Calculated properties

crystal & space group & case & method & result \\
\hline
Ba$_{4}$CoNi$_{3}$Ga$_{8}$ & Cm, #8 & - & PBEsol+DMFT & theoretical band gap 0.00 eV \\
ZrTaC$_{2}$ & P3m1, #156 & neutral point defect Zr$_\text{Ta}$ (site 1 of 3), 36-atom cell, μ$_{i}$ = μ$_{i}$(pure element) & DFT (r2SCAN) & defect formation energy -0.69 eV \\
HfNbInC & P-3m1 & (11-20) surface, 8.1 Å film & hybrid DFT (HSE06) & density of states within about 0.2 eV of the Fermi level 0.498 states/eV per atom \\
CmCl3 & P63/m & (0001) surface, 4.1 Å film & HISS & theoretical band gap 6.93 eV \\